HISS run on zinc-blende ZnS [F-43m], interstitial H atom (H_{i}), net magnetization 1 μB (q = 0), 0 μB (q = -1) (remark: one charge is never the lowest (negative U); this method missed its lab check) finished: ε(0/−1) − Ev = 2.01 eV, Ec − ε(0/−1) = 1.91 eV
HSE06 on r²SCAN geometries run on amorphous In-Ga mixed oxide with a molar In-to-Ga ratio of 1:5, Ga atom (bonded to 4 O; 3.55 Å from the defect) at an O vacancy (charge +2; the missing O was bonded to 3 Ga; nearest metals Ga at 2.2 Å, Ga at 2.6 Å, Ga at 2.9 Å, Ga at 3.1 Å and Ga at 3.1 Å) (remark: such values missed their lab check; a learned potential made the glass) finished: ⁷¹Ga QCC (C_Q) = -23.2 MHz
HSE06 run on Si2CN4 [Aea2], Al atom occupying a C lattice site (AlC) (remark: the carriers may be the host's own; a charge may not be stable; a further charge may be stable; not checked against measurements) finished: minimum stable charge state = -3 e
r²SCAN ΔSCF run on Mo(110)/m-HfO2(010)/Mo(110) MIM structure with 5.6 added oxygen atoms per nm², O atom (bonded to 2 Hf at 2.00 to 2.07 Å and 1 Mo at 2.20 Å; 2.8 Å from the defect's centre; 2.0 Å into the monoclinic HfO2(010) from the electrode's outer plane) at Si on Mo's site (0.4 Å into the electrode from the electrode's outer plane) in a stack (remark: atoms' shifts narrowly missed their lab check; one small model of the interface; includes a wider rearrangement of the stack; the oxide's binding energies are probably too high) finished: O 1s BE (vs. EF, calibrated to one measured line) = 530.10 eV
r²SCAN+rVV10 on rescaled PBEsol geometries run on W [Im-3m], step along [-111] on the (211) surface, unreconstructed, one layer high (remark: this method missed its lab check; not converged with the slab's thickness or the k-mesh; depends on the convention for the terraces' area, here their perpendicular projection) finished: E_step per unit length (extrapolated to L → ∞ from terrace widths L = 6.7–15.6 Å) = 79.3 meV/Å
r²SCAN run on amorphous Ga-Zn mixed oxide with a molar Ga-to-Zn ratio of 1:1, O atom (bonded to 1 Ga and 3 Zn; 3.62 Å from the defect) at an O vacancy (charge 0; the missing O was bonded to 2 Ga and 1 Zn; nearest metals Ga at 1.2 Å, Ga at 1.7 Å, Zn at 2.7 Å, Ga at 3.1 Å and Zn at 3.3 Å) (remark: such values missed their lab check; a learned potential made the glass) finished: nuclear quadrupole coupling constant C_Q of ¹⁷O = 4.04 MHz, quadrupolar asymmetry = 0.52
G0W0@r²SCAN + r²SCAN relaxation energies run on bromellite (BeO), interstitial K atom (K_{i}) (remark: a lower state may be missing; the carriers may be the host's own; the host's gap may be too narrow; the carriers probably lie mostly on the host's atoms; not converged with the cell's size; not checked against measurements) finished: ε(+1/0) − Ev = 8.18 eV
HSE06 ΔSCF on r²SCAN+rVV10 geometries run on hydroxylated wurtzite ZnO(0001), with 5.6 bridging OH per nm², N atom (bonded to 2 C and Si, and to Zn of the surface; one of 2 alike) of intact adsorbed SiMe2(NMe2)2, coverage 0.92 per nm² (remark: not checked against measurements; the slab has an unscreened polarization field; a bond of the surface opens) finished: N 1s core-electron binding energy shift (ΔCEBE) from N with 2 C and one Si as bonded neighbors in an isolated Me2Si(NMe2)2 molecule = -1.35 eV
r²SCAN on HSE06 geometries run on bixbyite Y2O3, Ca–Hf defect pair (CaY–HfY), charge -1, spin 1/2, on the Y site with 6 O at a mean 2.28 Å and the Y site with 6 O at a mean 2.28 Å, about C1 symmetry, nucleus: Hf with 6 O at 2.06 to 2.20 Å, part of the defect, 3.53 Å from the atom with the most spin finished: Voronoi atomic spin population ρ = 0.004 electrons
HSE06 run on monoclinic ZrO2 [P2_1/c], Pt atom occupying a Zr lattice site (PtZr), charge -1, spin 1/2, about C1 symmetry, nucleus: O with 1 Pt at 1.99 Å and 2 Zr at 2.06 to 2.09 Å, 1.99 Å from the atom with the most spin (remark: this charge is never the stable one) finished: spin-up minus spin-down p occupation in the atom's PAW sphere = 0.006 electrons
PBEsol on HSE06 geometries run on hexagonal BN, Mg–N defect pair (MgB–NB), at the measured lattice, charge +2, spin 1/2, about C1 symmetry, nucleus: B with 3 N at 1.43 to 1.46 Å, 1.43 Å from the atom with the most spin finished: ¹¹B Fermi contact term A_iso = -8.73 MHz, ¹¹B anisotropic hyperfine constant b (A∥ = a + 2b) = 4.32 MHz, CQ(¹¹B) = 3.39 MHz, Voronoi atomic spin population ρ = 0.011 electrons
HSE06 run on Si-I, Au–Li defect pair (Au_{Si}–Li_{i}), net magnetization 1 μB (q = -1), 0 μB (q = -2) finished: generalized coordinate change ΔQ, charge states -1/-2 = 1.67 amu^½ Å, largest shift in atomic position between the relaxed -1 and -2 charge states = 0.09 Å
ωB97X-D3(BJ) run on product-side complex on the gas-phase ligand-exchange pathway from W(CH3)3Cl3 + Al(CH3)3 to W(CH3)4Cl2 + Al(CH3)2Cl, total electron spin 0 finished: r(Al–Cl) for the bond made in the reaction = 2.27 Å, Mayer bond order of the new Al–Cl bond made by the reaction = 0.66
RPBE on rescaled r²SCAN geometries run on TiSi [Pnma], cleavage fracture on (110) planes, FeB-type structure, b < c < a setting, cleaved across a 0.47 Å interplanar gap, Ti-terminated on both faces (remark: not checked against measurements) finished: Griffith work of fracture after relaxation in a 1×1 in-plane cell (both fracture surfaces together) = 3.30 J m-2, ideal work of separation W_sep to create two unrelaxed surfaces = 3.72 J m-2, rigid-block cohesive strength estimated at the separation of maximum traction in r2SCAN = 27.3 GPa
r²SCAN run on wurtzite GaN, Be–Be defect pair (BeGa–BeGa), charge -1, Cs symmetry, local vibrational mode: the 3rd highest of 9, mainly a stretch of N-Be, in a phonon gap (remark: its lab check passed, but had no case like this) finished: mode frequency (harmonic) = 517 cm-1, harmonic wavenumber after ¹⁴N → ¹⁵N isotope substitution at an N site 1.84 Å from the defect Be atom = 509 cm-1
HSE06 run on O interstitial near the amorphous HfO2/amorphous In3GaZn2O8 interface, in a-HfO2, 0.8 Å from interface 2, bonded to 3 Hf + 1 Zn for q = 0 and 3 Hf + 1 Zn for q = -2 (remark: one site in one model; this method missed its lab check; includes rebonding) finished: offset ΔQ of the potential energy minima in the configuration coordinate diagram, 0/-2 = 13.9 amu^½ Å